YMg14Sn (Amm2) | DFT (r2SCAN) | average Bader charge of Sn: -2.76 e
monoclinic V2CoSe4 (C2/m) | DFT (r2SCAN) | average Bader charge of Co: 0.80 e | average Bader charge of V: 1.37 e | average Bader charge of Se: -0.88 e
tetragonal Sn4Zn3MgSr2 (P-4m2) | DFT (r2SCAN) | average Bader charge of Sr: 1.41 e | average Bader charge of Mg: 1.50 e | average Bader charge of Zn: -0.15 e | average Bader charge of Sn: -0.97 e
cubic GaCuPdIr (F-43m) | DFT (r2SCAN) | average Bader charge of Ir: -0.75 e | average Bader charge of Pd: -0.31 e | average Bader charge of Cu: 0.30 e | average Bader charge of Ga: 0.76 e
Mg2Pt2Al3 (C2/m) | DFT (r2SCAN) | average Bader charge of Mg: 1.60 e | average Bader charge of Pt: -3.85 e | average Bader charge of Al: 1.50 e
orthorhombic AgAsF7 (Imma) | DFT (r2SCAN) | average Bader charge of Ag: 1.36 e | average Bader charge of As: 3.26 e | average Bader charge of F: -0.66 e
hexagonal TbNdH2I4 (P-6m2) | r2SCAN+rVV10 | average Bader charge of Nd: 1.82 e | average Bader charge of Tb: 1.85 e | average Bader charge of H: -0.63 e | average Bader charge of I: -0.60 e
tetragonal Zn3Pt2Ni (P4/mmm) | DFT (r2SCAN) | average Bader charge of Ni: -0.23 e | average Bader charge of Pt: -0.67 e | average Bader charge of Zn: 0.52 e
tetragonal TaTlRb2O4 (I-4) | DFT (r2SCAN) | average Bader charge of Rb: 0.86 e | average Bader charge of Tl: 0.73 e | average Bader charge of Ta: 2.73 e | average Bader charge of O: -1.29 e
Zr5SnSi2 (I4/mcm) | DFT (r2SCAN) | average Bader charge of Zr: 1.11 e | average Bader charge of Sn: -1.93 e | average Bader charge of Si: -1.80 e
tetragonal ZnPt2Zr2 (P4/mbm) | DFT (r2SCAN) | average Bader charge of Zr: 1.77 e | average Bader charge of Pt: -1.73 e | average Bader charge of Zn: -0.07 e
V6NiSb (Pm-3) | DFT (r2SCAN) | average Bader charge of V: 0.46 e | average Bader charge of Ni: -1.31 e | average Bader charge of Sb: -1.45 e
tetragonal tungsten trioxide (P4/ncc) | DFT (r2SCAN) | average Bader charge of W: 3.19 e | average Bader charge of O: -1.06 e
cubic Rh2FeSc (Fm-3m) | DFT (r2SCAN) | average Bader charge of Sc: 1.59 e | average Bader charge of Fe: 0.52 e | average Bader charge of Rh: -1.05 e
hexagonal Au5La (P6/mmm) | DFT (r2SCAN) | average Bader charge of La: 1.78 e | average Bader charge of Au: -0.36 e
rhombohedral AgPd2La (R-3m) | DFT (r2SCAN) | average Bader charge of La: 1.61 e | average Bader charge of Pd: -0.68 e | average Bader charge of Ag: -0.25 e
trigonal Os2FeK3O9 (P-3m1) | r2SCAN+U | average Bader charge of K: 0.84 e | average Bader charge of Fe: 1.93 e | average Bader charge of Os: 2.56 e | average Bader charge of O: -1.07 e
Sc3RhGa5 (P-62m) | DFT (r2SCAN) | average Bader charge of Sc: 1.53 e | average Bader charge of Rh: -1.40 e | average Bader charge of Ga: -0.64 e
Ba2PtNpO6 (C2/m) | r2SCAN+U | average Bader charge of Ba: 1.60 e | average Bader charge of Pt: 0.89 e | average Bader charge of Np: 2.75 e | average Bader charge of O: -1.14 e
tetragonal MnMgSc2C (P4/mmm) | DFT (r2SCAN) | average Bader charge of Sc: 1.39 e | average Bader charge of Mg: -0.06 e | average Bader charge of Mn: -0.57 e | average Bader charge of C: -2.15 e
tetragonal Sn4Cu2TiHf (P4mm) | DFT (r2SCAN) | average Bader charge of Hf: 1.39 e | average Bader charge of Ti: 1.23 e | average Bader charge of Cu: -0.36 e | average Bader charge of Sn: -0.48 e
RbAmSe4 (P4/nbm) | r2SCAN+rVV10 | average Bader charge of Rb: 0.80 e | average Bader charge of Am: 1.59 e | average Bader charge of Se: -0.60 e
rhombohedral B2S3 (boron sulfide) (R-3c) | r2SCAN+rVV10 | average Bader charge of B: 1.75 e | average Bader charge of S: -1.17 e
rhombohedral Al8TaHf3 (R3m) | DFT (r2SCAN) | average Bader charge of Hf: 0.93 e | average Bader charge of Ta: -0.08 e | average Bader charge of Al: -0.34 e
cubic InMgF6 (Fm-3m) | DFT (r2SCAN) | average Bader charge of Mg: 1.80 e | average Bader charge of In: 2.26 e | average Bader charge of F: -0.68 e
cubic Ga4Pd13Y6 (Im-3m) | DFT (r2SCAN) | average Bader charge of Y: 1.75 e | average Bader charge of Pd: -0.87 e | average Bader charge of Ga: 0.22 e
C4HClN2S2 (P21/c) | r2SCAN+rVV10 | average Bader charge of C: 0.43 e | average Bader charge of H: 0.16 e | average Bader charge of N: -1.34 e | average Bader charge of S: 0.49 e | average Bader charge of Cl: -0.17 e
Ti5Mn4In (P4/mmm) | DFT (r2SCAN) | average Bader charge of Ti: 1.09 e | average Bader charge of Mn: -1.16 e | average Bader charge of In: -0.80 e
triclinic Ge2MoF8 (P-1) | r2SCAN+U+rVV10 | average Bader charge of Ge: 1.57 e | average Bader charge of Mo: 2.64 e | average Bader charge of F: -0.72 e
Rh5Zn (Cmmm) | DFT (r2SCAN) | average Bader charge of Rh: -0.10 e | average Bader charge of Zn: 0.52 e
hexagonal AlNbNi2 (P6_3/mmc) | DFT (r2SCAN) | average Bader charge of Ni: -1.54 e | average Bader charge of Nb: 1.24 e | average Bader charge of Al: 1.84 e
Y11Ta5O28 (Pm) | DFT (r2SCAN) | average Bader charge of Y: 2.25 e | average Bader charge of Ta: 2.84 e | average Bader charge of O: -1.39 e